compound; system; functional; remark; result
NH2/NH-terminated amorphous Si3N4 (4.3 NH2/nm², 4.3 NH/nm²); bis(tert-butylimido)bis(dimethylamido)molybdenum adsorbed, 2.33 nm² cell; transition-state theory on optB88-vdW//r²SCAN+rVV10; "not checked against measurements; one patch of a glass that a learned potential made; the slab has a lower form"; "Arrhenius desorption activation energy of the intact molecule at 250 °C 1.19 eV; decadic logarithm of the molecular desorption rate constant in s⁻¹ at 150 °C 4.8; decadic logarithm of the molecular desorption rate constant in s⁻¹ at 250 °C 7.5; decadic logarithm of the molecular desorption rate constant in s⁻¹ at 350 °C 9.3; decadic logarithm of the molecular desorption rate constant in s⁻¹ at 450 °C 10.6"
clean (111) surface of copper; "tricarbonyl(trimethylenemethane)ruthenium adsorbed on a full inhibitor layer of methanethiol (bound by MeSH → CH3S* + ½ H2; 6.1 per nm²), less one molecule per cell,, 1.48 nm² cell"; transition-state theory on optB88-vdW//r²SCAN+rVV10; "not checked against measurements; with estimated vibrations"; "Arrhenius desorption activation energy of the intact molecule at 250 °C 0.82 eV; decadic logarithm of the molecular desorption rate constant in s⁻¹ at 150 °C 7.8; decadic logarithm of the molecular desorption rate constant in s⁻¹ at 250 °C 9.7; decadic logarithm of the molecular desorption rate constant in s⁻¹ at 350 °C 10.9"
a-HfO2 with a surface OH coverage of 6.7 per nm²; (cyclopentadienyl)trimethoxohafnium adsorbed, 1.19 nm² cell; transition-state theory on optB88-vdW//r²SCAN+rVV10; "not checked against measurements; one patch of a glass that a learned potential made"; "Arrhenius desorption activation energy of the intact molecule at 250 °C 2.54 eV; decadic logarithm of the molecular desorption rate constant in s⁻¹ at 150 °C -5.4; decadic logarithm of the molecular desorption rate constant in s⁻¹ at 250 °C 0.3; decadic logarithm of the molecular desorption rate constant in s⁻¹ at 350 °C 4.3; decadic logarithm of the molecular desorption rate constant in s⁻¹ at 450 °C 7.1"
a-Al2O3 with a surface OH coverage of 7.2 per nm²; "MoO2Cl2 adsorbed on a full inhibitor layer of 2,2,6,6-tetramethyl-3,5-heptanedione (enol) (bound by Hthd + OH* → C11H19O2* + H2O; 1.8 per nm²), less one molecule per cell,, 1.11 nm² cell"; transition-state theory on rev-vdW-DF2//r²SCAN+rVV10; "not checked against measurements; one patch of a glass that a learned potential made; the slab has a lower form; with estimated vibrations"; "Arrhenius desorption activation energy of the intact molecule at 400 °C 1.45 eV; decadic logarithm of the molecular desorption rate constant in s⁻¹ at 250 °C 3.6; decadic logarithm of the molecular desorption rate constant in s⁻¹ at 400 °C 6.8; decadic logarithm of the molecular desorption rate constant in s⁻¹ at 550 °C 8.8"